Simulation summary

NaMg2AlSe4 (100) (I-42m) (thickness t = 6.3 Å) was studied in HSE06 hybrid DFT, where its calculated band gap equals 2.47 eV.
HfRh3In2 (Cmmm) was studied in BLYP, where its calculated band gap equals 0.00 eV.